First-principles data

According to r²SCAN-D4//ωB97X-D3(BJ), the gas-phase dissociative ionization e⁻ + RhMe(CO)4 → Rh(CO)4 + CH3⁺ + 2 e⁻ (remark: not checked against measurements) has a thermochemical threshold energy at 0 K of 11.98 eV. According to B2GP-PLYP-D3(BJ)//ωB97X-D3(BJ), the gas-phase ion-pair formation e⁻ + GeMe2Cl → GeMeCl⁺ + CH3⁻ + e⁻ (remark: not checked against measurements) has a thermochemical threshold energy at 0 K of 10.48 eV. According to B2GP-PLYP-D3(BJ)//ωB97X-D3(BJ), the gas-phase dissociative ionization e⁻ + Ti(NMe2)2(OH)2 → Ti(NMe2)2(OH)⁺ + OH + 2 e⁻ (remark: not checked against measurements) has a thermochemical threshold energy at 0 K of 10.72 eV. According to PBE0-D3(BJ)//ωB97X-D3(BJ), the loss of O⁻ from PO(OH) on gas-phase electron attachment to leave neutral P(OH) (remark: not checked against measurements) has a thermochemical threshold energy at 0 K of 5.47 eV. At the PBE0-D3(BJ)//ωB97X-D3(BJ) level, the gas-phase dissociative electron attachment e⁻ + Zn(NHMe)2 → Zn(NHMe) + NHMe⁻ (remark: not checked against measurements) shows a thermochemical threshold energy at 0 K of 2.83 eV. At the B2GP-PLYP-D3(BJ)//ωB97X-D3(BJ) level, the gas-phase dissociative electron attachment e⁻ + TaCl4(NEtMe) → TaCl3(NEtMe) + Cl⁻ (remark: not checked against measurements) shows a thermochemical threshold energy at 0 K of 0.39 eV. According to r²SCAN-D4//ωB97X-D3(BJ), the gas-phase dissociative ionization e⁻ + CH2SiMe3 → SiMe3⁺ + CH2 + 2 e⁻ (parent molecule: trimethylsilylmethyl radical) (remark: not checked against measurements) has a thermochemical threshold energy at 0 K of 10.44 eV. At the B2GP-PLYP-D3(BJ)//ωB97X-D3(BJ) level, the gas-phase dissociative electron attachment e⁻ + Si2Me6 → SiMe2(SiMe3)⁻ + CH3 (remark: not checked against measurements) shows a thermochemical threshold energy at 0 K of 2.61 eV. According to CCSD(T)//ωB97X-D3(BJ), the gas-phase dissociative ionization e⁻ + AlCl(NHMe) → AlCl⁺ + NHMe + 2 e⁻ (remark: not checked against measurements) has a thermochemical threshold energy at 0 K of 11.43 eV. According to B2GP-PLYP-D3(BJ)//ωB97X-D3(BJ), the gas-phase dissociative ionization e⁻ + AlMe2(NEtMe) → AlMe2 + NEtMe⁺ (rearranged) + 2 e⁻ (remark: not checked against measurements) has a thermochemical threshold energy at 0 K of 9.22 eV. According to B2GP-PLYP-D3(BJ)//ωB97X-D3(BJ), the gas-phase dissociative ionization e⁻ + Mg(OEt)2 → Mg(OEt) + OEt⁺ (rearranged) + 2 e⁻ (remark: not checked against measurements) has a thermochemical threshold energy at 0 K of 10.30 eV. According to r²SCAN-D4//ωB97X-D3(BJ), the ionizing collision of an electron with a free AlHBr2 molecule producing AlBr2 + H⁺ + 2e (remark: not checked against measurements) has a thermochemical threshold energy at 0 K of 16.91 eV. At the PBE0-D3(BJ)//ωB97X-D3(BJ) level, the gas-phase dissociative electron attachment e⁻ + MoF5(NHMe) → MoF5⁻ + NHMe (remark: not checked against measurements) shows a thermochemical threshold energy at 0 K of -1.07 eV. At the r²SCAN-D4//ωB97X-D3(BJ) level, the gas-phase dissociative electron attachment e⁻ + Rh(allyl)(CO)2 → Rh(allyl)(CO)⁻ + CO (remark: not checked against measurements) shows a thermochemical threshold energy at 0 K of 1.14 eV. According to CCSD(T)//ωB97X-D3(BJ), the gas-phase dissociative ionization e⁻ + SnMeI3 → SnI3 + CH3⁺ + 2 e⁻ (remark: not checked against measurements) has a thermochemical threshold energy at 0 K of 12.45 eV. At the r²SCAN-D4//ωB97X-D3(BJ) level, the gas-phase dissociative electron attachment e⁻ + InMe2(OiPr) → InMe2 + OiPr⁻ (remark: not checked against measurements) shows a thermochemical threshold energy at 0 K of 1.58 eV.